First-principles data

Formula, Space group, Theory, αs (opaque sample) [%], Fraction of daylight transmitted by a 10-nm-thick film [%], Spectral width of the hyperbolic regime [eV], Mean imaginary dielectric constant ε₂ due to interband transitions at wavelengths of 800 to 2500 nm
Na2OSb2Sc2, I4/mmm, r²SCAN, 68, 54, 0.00, 6.2
NdPdScTe3, P21/m, r2SCAN+rVV10, 60, 28, 0.00, 4.9
Ge2SiSr5, I4/mcm, r²SCAN, 59, 25, 0.00, 6.9
As2CuIn3Se2, P-4m2, r2SCAN+rVV10, 68, 49, 0.00, 3.5